Computed values

W₆IrRh (Pm-3)
functional: MGGAC
computed band gap Eg: 0.00 eV